Relaxed structures from a DFT study of these cases:
- the reaction Zr(Me2amd)* + F* + H(Me2amd)(g) → Zr(Me2amd)2* + HF(g) (Me2amd = N,N'-dimethylacetamidinate) at a top Zr atom (originally bonded to 6 F) on β-ZrF4(-111)
- the reaction Zr(Me2amd)2* + 2 F* → Zr vacancy + ZrF2(Me2amd)2(g) (Me2amd = N,N'-dimethylacetamidinate) at a top Zr atom (originally bonded to 6 F) on β-ZrF4(-111)
- the reaction Zr* + 4 F* → Zr vacancy + ZrF4(g) at a top Zr atom (originally bonded to 6 F) on β-ZrF4(-111)
- the reaction Zr* + 4 F* + 2 H(Me2amd)(g) → Zr vacancy + ZrF2(Me2amd)2(g) + 2 HF(g) (Me2amd = N,N'-dimethylacetamidinate) at a top Zr atom (originally bonded to 6 F) on β-ZrF4(-111)
- the etch reaction ZrF4(s) + 2 H(Me2amd)(g) → ZrF2(Me2amd)2(g) + 2 HF(g) (Me2amd = N,N'-dimethylacetamidinate) of bulk ZrF4 (C2/c)
- a top Zr atom (originally bonded to 6 F) carrying 1 Me2amd (the surface has 1 F fewer; Me2amd = N,N'-dimethylacetamidinate) on β-ZrF4(-111)
- a top Zr atom (originally bonded to 6 F) carrying 2 Me2amd (the surface has 2 F fewer; Me2amd = N,N'-dimethylacetamidinate) on β-ZrF4(-111)

They can include metastable forms and reference structures, such as a clean host or a free molecule. Learned potentials proposed many of the starting structures, and made any amorphous part.

A slab (C8F106H18N4Zr27), relaxed in r2SCAN+rVV10 with the first 40 atoms held:
163
Lattice="12.5928 0 0 -5.6259 14.2797 0 0 0 30" pbc="T T F"
F 6.562 5.092 6
F 6.148 13.282 6.018
F -0.37 8.184 6.238
F 1.135 10.67 6.421
F 6.27 8.835 6.526
F -0.159 4.394 6.559
F 0.443 13.901 6.705
F 3.51 0.959 6.776
F 0.489 1.557 6.794
F 4.364 11.042 6.801
F -3.847 11.376 6.829
F 8.179 2.036 6.931
F 2.119 6.652 6.933
F -2.265 6.295 7.135
F 5.268 2.695 7.272
Zr 12.093 0.12 7.498
Zr 0.02 9.569 7.461
F -1.667 10.677 7.642
F 10.385 1.208 7.726
Zr 5.885 4.556 7.659
F 4.163 5.598 7.713
Zr 5.387 9.849 7.846
Zr 4.942 0.502 7.925
Zr -1.109 5.087 8.024
F 9.955 3.728 8.215
F 3.912 8.376 8.154
F -2.123 13.208 8.306
F -4.617 13.315 8.34
F 6.993 10.913 8.529
F 7.528 3.866 8.616
F 1.436 8.527 8.563
Zr -3.421 11.593 8.655
F 5.202 13.104 8.728
Zr 8.681 2.07 8.759
F 0.542 6.084 8.799
Zr 2.582 6.747 8.757
F -1.248 8.412 8.835
F 6.688 1.378 8.873
F 6.454 6.139 8.859
F 0.396 10.797 9.154
F 6.34 8.593 9.277
F -0.078 1.087 9.423
F -3.399 9.617 9.422
F 0.069 13.4 9.421
F 8.817 0.089 9.462
F 3.89 1.652 9.547
F -0.369 3.704 9.541
F 4.411 10.824 9.547
F 4.997 4.004 9.577
F 2.675 4.802 9.778
F -1.926 6.093 9.782
F 4.369 6.844 10.047
F 8.338 7.255 10.125
F 10.343 2.101 10.184
F -1.751 11.553 10.168
F 2.171 12.132 10.18
Zr -2.385 8.009 10.448
Zr 4.089 12.69 10.393
F -4.257 12.067 10.65
F 7.947 2.671 10.747
Zr 6.309 7.162 10.673
F 1.914 7.277 10.767
Zr 0.166 11.908 10.828
F 1.63 2.747 10.947
Zr 3.658 3.189 10.868
Zr -0.398 2.266 11.046
F -0.447 8.056 11.07
F 6 12.761 11.062
F 6.835 5.197 11.199
F 0.947 9.968 11.417
F 5.606 2.9 11.636
F 5.747 9.025 11.55
F 0.384 0.478 11.772
F -0.415 13.714 11.792
F -2.561 9.405 11.861
F 3.671 14.016 11.908
F 4.058 11.315 12.018
F -0.6 4.044 12.103
F 9.253 4.35 12.094
F 3.557 1.657 12.217
F -2.449 6.775 12.19
F 3.226 8.912 12.185
F 5.113 6.724 12.335
F 3.436 4.558 12.419
F 7.499 7.398 12.417
Zr 1.115 8.187 12.44
F -3.055 13.598 12.372
F 10.869 1.777 12.535
Zr 7.375 3.664 12.465
F -0.938 11.33 12.497
F 1.471 12.093 12.525
Zr -5.029 12.811 12.513
F 0.046 6.469 12.822
F 6.344 11.134 13.094
F 8.21 1.998 13.241
Zr 4.804 9.721 13.227
F -3.791 11.239 13.186
F 2.381 6.753 13.381
F 5.63 13.493 13.417
Zr 4.245 0.012 13.537
Zr -1.636 5.237 13.482
F -0.69 8.828 13.53
F 5.591 4.339 13.617
F 0.841 2.039 13.835
Zr 9.801 0.63 13.927
F 5.499 1.43 13.922
F 7.825 5.196 13.865
F 1.648 9.594 13.941
Zr 4.178 5.888 13.97
Zr -2.077 10.376 13.978
F 9.108 8.782 14.092
F 6.471 8.905 14.223
F 10.221 3.649 14.306
F 4.175 8.061 14.344
F 3.035 13.207 14.296
F -4.688 13.533 14.331
F -2.026 12.508 14.422
Zr 7.832 7.247 14.511
F 3.721 10.791 14.55
F 0.346 13.29 14.455
Zr 1.636 11.657 14.572
F 9.741 6.43 14.717
F 2.991 0.858 14.787
F 5.931 6.444 14.938
F 11.365 1.123 15.028
F -0.456 5.315 14.967
F -0.202 10.855 14.959
F 8.887 1.134 15.523
F 3.402 5.363 15.599
Zr 0.916 1.16 15.66
F -2.551 10.317 15.816
H 5.376 12.61 16.004
H 4.237 2.568 16.244
F 7.861 7.59 16.361
F 1.96 11.771 16.427
N 2.194 2.745 16.575
N 0.014 2.751 16.825
H 10.543 2.586 16.879
C 5.519 13.229 16.903
N 6.796 13.894 16.909
H 4.72 13.971 16.93
H -1.549 14.272 16.913
H -1.463 4.24 17.026
C 3.552 2.833 17.051
H -2.09 12.599 17.067
N -3.611 14.084 17.075
C 1.168 3.304 17.198
C 11.327 3.203 17.313
H -4.086 11.284 17.279
C -4.676 13.326 17.33
H 3.812 3.839 17.384
C -2.281 13.626 17.398
H 5.375 12.579 17.769
H 3.733 2.142 17.883
H 0.538 5.194 17.907
C -4.566 11.98 17.971
C 1.241 4.41 18.196
H 2.238 4.834 18.266
H 7.061 11.574 18.257
H 11.258 3.126 18.404
H -2.084 13.678 18.476
H -3.926 12.037 18.853
H 0.935 4.049 19.181

A slab (C8F106H18N4Zr27), relaxed in r2SCAN+rVV10 with the first 40 atoms held:
163
Lattice="12.5928 0 0 -5.6259 14.2797 0 0 0 30" pbc="T T F"
F 6.562 5.092 6
F 6.148 13.282 6.018
F -0.37 8.184 6.238
F 1.135 10.67 6.421
F 6.27 8.835 6.526
F -0.159 4.394 6.559
F 0.443 13.901 6.705
F 3.51 0.959 6.776
F 0.489 1.557 6.794
F 4.364 11.042 6.801
F -3.847 11.376 6.829
F 8.179 2.036 6.931
F 2.119 6.652 6.933
F -2.265 6.295 7.135
F 5.268 2.695 7.272
Zr 12.093 0.12 7.498
Zr 0.02 9.569 7.461
F -1.667 10.677 7.642
F 10.385 1.208 7.726
Zr 5.885 4.556 7.659
F 4.163 5.598 7.713
Zr 5.387 9.849 7.846
Zr 4.942 0.502 7.925
Zr -1.109 5.087 8.024
F 9.955 3.728 8.215
F 3.912 8.376 8.154
F -2.123 13.208 8.306
F -4.617 13.315 8.34
F 6.993 10.913 8.529
F 7.528 3.866 8.616
F 1.436 8.527 8.563
Zr -3.421 11.593 8.655
F 5.202 13.104 8.728
Zr 8.681 2.07 8.759
F 0.542 6.084 8.799
Zr 2.582 6.747 8.757
F -1.248 8.412 8.835
F 6.688 1.378 8.873
F 6.454 6.139 8.859
F 0.396 10.797 9.154
F 6.29 8.605 9.32
F 8.802 0.079 9.434
F -3.417 9.6 9.376
F -0.126 1.04 9.484
F 3.933 1.618 9.505
F -0.356 3.635 9.459
F 4.356 10.816 9.509
F 0.035 13.419 9.465
F 5.025 4.002 9.554
F 2.646 4.775 9.625
F -1.97 6.066 9.759
F 4.33 6.824 10.073
F 8.283 7.257 10.114
F -1.784 11.542 10.184
F 2.111 12.144 10.186
F 10.339 2.092 10.263
Zr 4.039 12.66 10.338
Zr -2.431 7.986 10.402
F -4.316 12.027 10.58
F 1.647 2.685 10.698
Zr 6.242 7.164 10.709
F 7.922 2.619 10.794
Zr 3.632 3.2 10.767
F 1.87 7.251 10.811
Zr 0.109 11.918 10.847
Zr -0.355 2.3 11.093
F -0.495 7.893 11.109
F 5.889 12.813 11.126
F 6.789 5.195 11.205
F 0.784 9.946 11.435
F 5.586 2.85 11.612
F 5.621 9.022 11.57
F 0.269 0.451 11.847
F -0.818 4.219 11.808
F -2.547 9.367 11.798
F -0.501 13.743 11.847
F 3.552 14 11.879
F 3.991 11.324 11.953
F 3.492 1.703 12.146
F 9.226 4.289 12.069
F 3.581 4.718 12.056
F -2.558 6.721 12.135
F 3.092 8.96 12.209
F -3.124 13.622 12.281
F 5.062 6.726 12.427
F 7.466 7.451 12.382
Zr 7.279 3.662 12.452
Zr 1.038 8.179 12.474
F 1.428 12.097 12.527
Zr 7.548 12.757 12.461
F -0.994 11.39 12.551
F 10.815 1.863 12.673
F -3.797 11.154 13.006
F 0.68 2.552 13.113
F -0.13 6.58 13.144
F 6.243 11.181 13.104
Zr 4.71 9.741 13.251
F 8.052 2.005 13.403
Zr -1.792 5.166 13.353
F 2.326 6.756 13.413
Zr 4.067 0.099 13.526
F -0.779 8.917 13.543
F 5.58 4.264 13.63
F 5.503 13.647 13.61
Zr 9.639 0.605 13.775
F 7.82 5.241 13.775
F 5.348 1.458 14.008
Zr 4.062 5.76 14.014
F 1.522 9.627 13.978
Zr -2.163 10.412 13.994
F 9.103 8.771 14.071
F 6.461 8.929 14.206
F 2.831 4.131 14.302
F -4.766 13.179 14.271
F 2.731 13.421 14.35
F 9.963 3.752 14.37
F -0.195 4.531 14.427
F 4.103 8.216 14.376
F 3.576 10.959 14.446
F -2.181 12.62 14.421
F 0.177 13.301 14.442
F 2.711 1.195 14.537
Zr 7.786 7.264 14.48
Zr 1.471 11.688 14.579
F 9.804 6.42 14.676
F 5.936 6.457 14.818
F -0.34 10.894 15.054
Zr 1.174 2.885 15.215
F 9.736 1.052 15.607
F -2.749 10.43 15.794
F 3.733 5.993 15.864
N 0.537 0.925 16.128
H 0.18 6.22 16.114
H -3.535 13.813 16.142
N -0.698 2.734 16.317
F 7.897 7.496 16.346
F 1.881 11.822 16.417
H -1.539 4.619 16.539
N 1.376 4.618 16.646
H 4.752 2.569 16.69
C -0.377 1.559 16.849
N 2.657 2.847 16.836
C -4.374 14.109 16.759
H 3.789 1.107 16.904
C 0.882 5.947 16.901
H 1.685 6.69 16.898
H -5.01 13.226 16.857
H 9.984 3.296 16.979
C 11.02 3.644 17.015
C 3.87 2.153 17.196
C 2.39 4.079 17.288
H 1.626 0.105 17.753
H 0.346 6.017 17.855
C 11.663 1.055 18.14
H -1.278 3.778 18.063
H 4.223 4.755 18.137
H 6.005 14.247 18.147
H 10.664 1.449 18.309
H 4.053 2.179 18.275
C 3.163 4.723 18.391
H 2.823 5.737 18.581
H -0.291 1.375 18.968
H 3.061 4.133 19.305

A slab (C8F106H18N4Zr27), relaxed in r2SCAN+rVV10 with the first 40 atoms held:
163
Lattice="12.5928 0 0 -5.6259 14.2797 0 0 0 30" pbc="T T F"
F 6.562 5.092 6
F 6.148 13.282 6.018
F -0.37 8.184 6.238
F 1.135 10.67 6.421
F 6.27 8.835 6.526
F -0.159 4.394 6.559
F 0.443 13.901 6.705
F 3.51 0.959 6.776
F 0.489 1.557 6.794
F 4.364 11.042 6.801
F -3.847 11.376 6.829
F 8.179 2.036 6.931
F 2.119 6.652 6.933
F -2.265 6.295 7.135
F 5.268 2.695 7.272
Zr 12.093 0.12 7.498
Zr 0.02 9.569 7.461
F -1.667 10.677 7.642
F 10.385 1.208 7.726
Zr 5.885 4.556 7.659
F 4.163 5.598 7.713
Zr 5.387 9.849 7.846
Zr 4.942 0.502 7.925
Zr -1.109 5.087 8.024
F 9.955 3.728 8.215
F 3.912 8.376 8.154
F -2.123 13.208 8.306
F -4.617 13.315 8.34
F 6.993 10.913 8.529
F 7.528 3.866 8.616
F 1.436 8.527 8.563
Zr -3.421 11.593 8.655
F 5.202 13.104 8.728
Zr 8.681 2.07 8.759
F 0.542 6.084 8.799
Zr 2.582 6.747 8.757
F -1.248 8.412 8.835
F 6.688 1.378 8.873
F 6.454 6.139 8.859
F 0.396 10.797 9.154
F 6.291 8.587 9.309
F -0.331 3.625 9.427
F -3.387 9.623 9.439
F 0.066 13.411 9.422
F 8.849 0.107 9.484
F -0.122 1.009 9.498
F 4.96 3.998 9.528
F 4.418 10.837 9.54
F 3.856 1.634 9.569
F 2.625 4.783 9.681
F -1.914 6.086 9.776
F 4.37 6.816 10.089
F 10.302 2.123 10.23
F 8.328 7.264 10.16
F -1.751 11.563 10.179
F 2.181 12.186 10.172
Zr -2.369 7.993 10.447
Zr 4.111 12.684 10.383
F -4.279 12.123 10.622
Zr 6.285 7.152 10.72
F 1.963 7.35 10.724
F 7.89 2.541 10.823
Zr 3.625 3.228 10.846
Zr 0.183 11.912 10.827
Zr -0.435 2.315 11.015
F 1.571 2.839 11.028
F -0.429 8.26 11.051
F 6.704 5.177 11.233
F 5.968 13.009 11.17
F 1.148 10.038 11.365
F 5.54 2.908 11.568
F 5.832 9.045 11.609
F -0.46 13.631 11.811
F -0.814 4.118 11.919
F -2.616 9.326 11.899
F 3.612 14.009 11.94
F 0.415 0.677 11.997
F 4.113 11.354 11.969
F 9.055 4.338 12.093
F 3.534 4.766 12.158
F -2.298 6.727 12.175
F 3.298 8.952 12.173
F 3.49 1.78 12.337
F 7.526 7.295 12.44
Zr 1.179 8.272 12.39
F -0.834 11.143 12.448
F -3.041 13.707 12.361
Zr 7.284 3.635 12.495
F 0.235 6.416 12.46
F 5.085 6.799 12.464
Zr -4.949 12.86 12.543
F 1.504 12.168 12.559
F 10.905 1.851 12.659
F -3.755 11.194 13.051
F 6.339 11.251 13.139
Zr 4.843 9.761 13.263
F 2.397 6.855 13.392
F 8.268 2.096 13.507
F -0.638 8.77 13.512
Zr 4.254 0.099 13.57
F 5.732 1.389 13.62
F 5.522 4.314 13.626
Zr -1.3 5.429 13.555
F 5.652 13.702 13.634
Zr 9.734 0.624 13.824
F 1.677 9.651 13.922
Zr -2.086 10.336 13.936
F 7.738 5.133 13.984
Zr 4.113 5.86 14.035
F 9.11 8.726 14.136
F 0.398 4.319 14.204
F 6.533 8.889 14.214
F -1.981 12.456 14.245
F 10.465 3.903 14.381
F 4.171 8.282 14.421
F 3.701 10.995 14.443
F -4.613 13.294 14.357
Zr 7.821 7.176 14.529
F 0.297 13.312 14.542
F 2.859 13.458 14.472
F 2.99 4.287 14.582
Zr 1.586 11.684 14.587
F 9.757 6.391 14.655
F -0.267 6.479 14.929
H 0.178 1.761 14.98
F 5.845 6.443 15.002
F -0.204 10.824 14.96
F 3.406 0.84 15.096
F 10.054 1.186 15.595
F 3.15 6.314 15.778
F -2.532 10.311 15.778
H 1.242 0.763 15.964
C 0.562 1.613 15.992
Zr 1.331 4.991 16.036
N 1.223 2.82 16.415
F 7.912 7.409 16.402
F 1.962 11.718 16.44
H -0.289 1.365 16.635
H 0.533 8.673 16.569
H 2.228 8.296 16.927
H 11.06 3.265 17.095
H 10.087 4.729 17.079
H -1.806 7.718 17.197
N -0.416 4.995 17.33
N 0.925 6.736 17.343
C 1.203 8.155 17.267
C 2.121 2.861 17.378
H 3.113 0.995 17.479
C -1.636 4.25 17.544
N 2.562 4.113 17.565
C -0.297 6.293 17.618
C 2.575 1.668 18.149
C -1.416 7.171 18.062
H 1.106 8.639 18.244
H 4.491 4 18.424
H 1.713 1.119 18.53
H 3.683 5.569 18.502
H -2.235 6.603 18.495
H 10.751 4.12 18.612
C 3.523 4.494 18.568
H -1.065 7.913 18.778
H 3.223 1.943 18.977
H 3.173 4.273 19.582

A slab (C8F106H18N4Zr27), relaxed in r2SCAN+rVV10 with the first 40 atoms held:
163
Lattice="12.5928 0 0 -5.6259 14.2797 0 0 0 30" pbc="T T F"
F 6.562 5.092 6
F 6.148 13.282 6.018
F -0.37 8.184 6.238
F 1.135 10.67 6.421
F 6.27 8.835 6.526
F -0.159 4.394 6.559
F 0.443 13.901 6.705
F 3.51 0.959 6.776
F 0.489 1.557 6.794
F 4.364 11.042 6.801
F -3.847 11.376 6.829
F 8.179 2.036 6.931
F 2.119 6.652 6.933
F -2.265 6.295 7.135
F 5.268 2.695 7.272
Zr 12.093 0.12 7.498
Zr 0.02 9.569 7.461
F -1.667 10.677 7.642
F 10.385 1.208 7.726
Zr 5.885 4.556 7.659
F 4.163 5.598 7.713
Zr 5.387 9.849 7.846
Zr 4.942 0.502 7.925
Zr -1.109 5.087 8.024
F 9.955 3.728 8.215
F 3.912 8.376 8.154
F -2.123 13.208 8.306
F -4.617 13.315 8.34
F 6.993 10.913 8.529
F 7.528 3.866 8.616
F 1.436 8.527 8.563
Zr -3.421 11.593 8.655
F 5.202 13.104 8.728
Zr 8.681 2.07 8.759
F 0.542 6.084 8.799
Zr 2.582 6.747 8.757
F -1.248 8.412 8.835
F 6.688 1.378 8.873
F 6.454 6.139 8.859
F 0.396 10.797 9.154
F 6.295 8.568 9.321
F 8.808 0.099 9.431
F -0.087 1.034 9.419
F -3.406 9.61 9.403
F -0.349 3.661 9.48
F 4.896 4.016 9.479
F 4.393 10.811 9.528
F 0.021 13.475 9.51
F 3.859 1.638 9.594
F 2.611 4.797 9.795
F -1.918 6.069 9.804
F 4.352 6.793 10.046
F 8.335 7.26 10.111
F 10.322 2.104 10.201
F -1.747 11.553 10.174
F 2.147 12.161 10.174
Zr -2.401 8.023 10.408
Zr 4.087 12.693 10.397
F -4.22 12.019 10.597
Zr 6.306 7.075 10.697
F 7.946 2.599 10.844
F 1.897 7.272 10.801
Zr 3.619 3.224 10.854
Zr 0.147 11.955 10.857
Zr -0.411 2.232 10.992
F 1.617 2.705 11.002
F 6.06 12.665 10.958
F -0.462 7.888 11.165
F 6.925 5.155 11.299
F 0.922 9.946 11.391
F 5.504 3.095 11.513
F 5.677 8.924 11.592
F 0.431 0.516 11.789
F -2.477 9.38 11.827
F 3.805 14.006 11.863
F -0.462 4.08 12.016
F 4.066 11.29 11.994
F -0.568 13.674 11.959
F -2.586 6.823 12.14
F 9.465 4.266 12.167
F 3.194 8.906 12.203
F 5.086 6.632 12.327
F 3.596 1.74 12.389
F 3.34 4.565 12.444
F 7.485 7.394 12.427
Zr -5.014 12.73 12.426
F -3.15 13.599 12.402
Zr 1.132 8.242 12.472
F -0.89 11.26 12.504
F 1.496 12.154 12.507
F 11.029 1.842 12.606
Zr 7.303 3.391 12.613
F 6.368 11.038 12.996
F -3.711 11.135 13.022
Zr -1.723 5.245 13.2
F -0.075 6.427 13.167
Zr 4.799 9.726 13.245
F 5.788 13.51 13.206
F 6.433 1.807 13.277
F 2.324 6.77 13.418
F 8.781 2.233 13.508
F -0.651 8.838 13.574
Zr 4.053 0.107 13.724
F 5.499 4.311 13.691
F 7.856 5.096 13.882
F 1.658 9.709 13.907
Zr 4.165 5.863 13.986
Zr -2.061 10.374 13.979
F 9.142 8.734 14.093
Zr 10.194 0.63 14.209
F 6.481 8.869 14.25
F 4.169 8.051 14.342
F -2.053 12.492 14.407
F -4.819 12.845 14.419
F 0.32 13.414 14.448
F 2.997 13.508 14.369
Zr 7.852 7.189 14.482
F 3.732 10.92 14.498
F 9.825 6.357 14.618
Zr 1.645 11.835 14.566
F 2.297 0.527 14.681
F -0.428 1.221 14.688
F -1.409 4.082 14.661
F 5.946 6.429 14.922
F 4.642 1.327 15.05
F -0.16 10.957 14.953
H 1.114 3.466 15.621
F 3.383 5.304 15.608
F 5.349 13.634 15.648
F 9.731 1.616 15.768
F -2.492 10.284 15.825
H 2.702 2.742 15.942
Zr -5.1 14.159 16.122
F 7.95 7.501 16.339
C 1.749 3.011 16.393
F 1.99 11.878 16.422
H 6.502 10.169 16.936
H 5.277 11.447 16.898
N 1.157 1.823 16.964
H -1.165 3.538 17.137
N 7.213 12.151 17.054
H -1.4 12.677 17.123
N -3.446 13.188 17.135
H 3.85 0.127 17.157
H 1.945 3.769 17.156
C 6.224 11.148 17.348
C -4.151 12.125 17.538
C -2.083 13.431 17.533
C 0.026 1.875 17.662
N 12.13 0.653 17.891
C -0.667 3.144 18.028
H 10.044 0.975 18.107
H 8.6 10.086 18.132
H 0.051 3.893 18.364
H 6.058 11.017 18.424
C -3.64 11.065 18.455
H -2.554 11.055 18.489
H 5.01 13.641 18.496
C 10.871 0.423 18.562
H -1.962 13.445 18.622
H 11.177 2.985 18.799
H -4.024 11.243 19.464
H 10.935 0.687 19.623
